Calculated properties

We ran PBEsol on HSE06 geometries on the point defect O_i in IGZO (No. 10) (Ga and Zn ordered in rows, charge +1, spin 1/2, about Cs symmetry, nucleus: In with 6 O at 2.09 to 2.27 Å, 2.99 Å from the atom with the most spin, mean of 2 alike) (remark: the state is in doubt) and found that its quadrupolar coupling constant C_Q of ¹¹⁵In is 178 MHz and its Voronoi spin population of the atom is 0.006 electrons.